| Formula | Space group | System | Functional | Remark | Result |
|---|---|---|---|---|---|
| alpha-BeSO$_{4}$ | - | - | r²SCAN | - | lowest optical phonon at the zone centre (negative if imaginary) 183.2 cm⁻¹ |
| MgTiO3 | C2/c | - | MACE-MPA-0 (machine-learned potential) | - | lowest optical phonon at the zone centre (negative if imaginary) 80.77 cm⁻¹ |
| MoS2 | - | sheet, +0.8% uniaxial strain in its plane, at right angles to a shortest lattice vector | LDA | - | lowest optical phonon at the zone centre (negative if imaginary) 287.0 cm⁻¹ |
| Ga4PAs2Sb | Pm | - | PET-MAD-S 1.6 (machine-learned potential) | - | lowest optical phonon at the zone centre (negative if imaginary) 64.91 cm⁻¹ |
| alpha-Zr | P6$_{3}$/mmc | -2.4% (0001) biaxial strain | ADP (force field) | - | lowest optical phonon at the zone centre (negative if imaginary) 80.93 cm⁻¹ |
| Hg$_{2}$PbP$_{2}$ | P$\bar{4}$m2 | - | PET-MAD-S 1.6 (machine-learned potential) | - | lowest optical phonon at the zone centre (negative if imaginary) 35.18 cm⁻¹ |
| BaCuTeF | P4/nmm | - | GGA-PBEsol | - | lowest optical phonon at the zone centre (negative if imaginary) -33.26 cm⁻¹ |
| Fe$_{2}$MnPt$_{3}$Ni$_{2}$ | Cmmm | - | SevenNet-0 (machine-learned potential) | - | lowest optical phonon at the zone centre (negative if imaginary) 40.45 cm⁻¹ |
| InAl2As3 | P3m1 | +1.6% uniaxial strain along [0001] | GGA-PBEsol | - | lowest optical phonon at the zone centre (negative if imaginary) 47.56 cm⁻¹ |
| SnSc$_{2}$Te$_{4}$ | - | two-dimensional crystal | GGA-PBEsol | - | lowest optical phonon at the zone centre (negative if imaginary) 38.15 cm⁻¹ |
| Cu3Au-type CrPt$_{3}$ | - | - | LDA | - | lowest optical phonon at the zone centre (negative if imaginary) 125.7 cm⁻¹ |
| Sn$_{4}$GeC$_{3}$ | P$\bar{4}$3m | - | PET-MAD-S 1.6 (machine-learned potential) | - | lowest optical phonon at the zone centre (negative if imaginary) 92.20 cm⁻¹ |
| CdHgTe$_{2}$ | P3m1 | +1% axial strain along [11$\bar{2}$0] at fixed cross-section | Stillinger-Weber (force field) | - | lowest optical phonon at the zone centre (negative if imaginary) 45.19 cm⁻¹ |
| AlIn$_{2}$GaN$_{4}$ | Cm | - | GGA-PBE | - | lowest optical phonon at the zone centre (negative if imaginary) 92.16 cm⁻¹ |
| Pb$_{2}$TiSnO$_{6}$ | Pmm2 | - | MACE-MPA-0 (machine-learned potential) | - | lowest optical phonon at the zone centre (negative if imaginary) -40.94 cm⁻¹ |
| wurtzite CdS | P6$_{3}$mc | - | r²SCAN | - | lowest optical phonon at the zone centre (negative if imaginary) 42.71 cm⁻¹ |
| AlFeCo$_{2}$ | P4/mmm | - | PET-OMat-S (machine-learned potential) | - | lowest optical phonon at the zone centre (negative if imaginary) 157.1 cm⁻¹ |
| SnWO$_{5}$ | Pmc2$_{1}$ | +2% axial strain along [001] at fixed cross-section | GGA-PBEsol | - | lowest optical phonon at the zone centre (negative if imaginary) 37.09 cm⁻¹; mean electronic relative permittivity 3.809; long-wavelength refractive index (mean over directions) 1.952 |
| SnZnS$_{2}$ | Pm | - | rVV10 | - | lowest optical phonon at the zone centre (negative if imaginary) 46.45 cm⁻¹ |
| C | - | two-dimensional crystal | GGA-PBEsol | - | lowest optical phonon at the zone centre (negative if imaginary) 878.3 cm⁻¹ |
| InAlPAs | P3m1 | - | RPBE | - | lowest optical phonon at the zone centre (negative if imaginary) 70.54 cm⁻¹ |
| Mg$_{6}$Zn$_{2}$AlN | P4/mmm | - | PET-OMat-S (machine-learned potential) | - | lowest optical phonon at the zone centre (negative if imaginary) -155.3 cm⁻¹ |
| GaSe | - | sheet, -1% uniaxial strain along a shortest lattice vector | GGA-PBE | - | lowest optical phonon at the zone centre (negative if imaginary) 53.50 cm⁻¹ |
| Ta3TiP4 | Pm-3m | - | PET-OMat-S (machine-learned potential) | - | lowest optical phonon at the zone centre (negative if imaginary) -125.6 cm⁻¹ |
| Ir$_{5}$B$_{4}$ | P6$_{3}$/mmc | - | PET-OMat-S (machine-learned potential) | - | lowest optical phonon at the zone centre (negative if imaginary) 51.72 cm⁻¹ |
| Al$_{3}$SbAs$_{2}$ | P3m1 | biaxially strained by -4.5% in the (0001) plane, cell otherwise fixed | MACE-MPA-0 (machine-learned potential) | - | lowest optical phonon at the zone centre (negative if imaginary) 52.64 cm⁻¹ |
| Sb2Te3 | R-3m | +3% uniaxial strain along [11-20] | PET-OMat-S+D3(BJ) (machine-learned potential) | - | lowest optical phonon at the zone centre (negative if imaginary) 50.98 cm⁻¹ |
| AgPd2Sn | F-43m | - | PET-OMAD-S (machine-learned potential) | - | lowest optical phonon at the zone centre (negative if imaginary) 124.3 cm⁻¹ |
| 1T-PtS2 | P-3m1 | - | LDA | doubtful: it relaxed to a cell whose proportions differ from the given one's by over 8% | lowest optical phonon at the zone centre (negative if imaginary) 288.9 cm⁻¹ |
| Al$_{2}$AsSb | P3m1 | -1% (0001) biaxial strain | GGA-PBEsol | - | lowest optical phonon at the zone centre (negative if imaginary) 51.41 cm⁻¹ |
| Ba$_{3}$Fe$_{2}$O$_{6}$ | I4/mmm | - | PET-OMat-S (machine-learned potential) | - | lowest optical phonon at the zone centre (negative if imaginary) 66.52 cm⁻¹ |
| Cd3HgSe4 | P-43m | - | PET-MAD-S 1.6 (machine-learned potential) | - | lowest optical phonon at the zone centre (negative if imaginary) 24.21 cm⁻¹ |